Computed values

SG4 gives CoIrSrO$_6$ (No. 149) a lowest Γ-point phonon frequency excluding acoustic modes (imaginary reported as negative) of 110.3 cm^-1.

SevenNet-l3i5 (machine-learned potential) predicts that Pd$_2$LaMgGe$_2$ (No. 164) has a lowest Γ-point phonon frequency excluding acoustic modes (imaginary reported as negative) of 69.78 cm^-1.

DFT (PBEsol) gives GaIr$_2$Ti (No. 139) a lowest Γ-point phonon frequency excluding acoustic modes (imaginary reported as negative) of 117.2 cm^-1.

DFT (PBEsol) gives SnCdGe$_2$O$_6$ (No. 15) a lowest Γ-point phonon frequency excluding acoustic modes (imaginary reported as negative) of 22.88 cm^-1.